Na7Sr8Mn8SnH48 (Cm), (001) surface by DFT-r2SCAN (remark: may be polar) -> surface energy 0.38 J/m^2
Mn2Co3Al(10-13) slab (P-3m1, No. 164) by DFT-r2SCAN -> work function 4.46 eV